Crystal & System & expt. & Theory & Theoretical energy band gap [eV] \\
\hline
Sb2SSeTe & sheet & - & HSE03 & 1.15 \\
anatase HfO2 & - & HfO2 (phase not stated): band gap 5.8 eV & GW (G0W0 from PBE) & 6.33 \\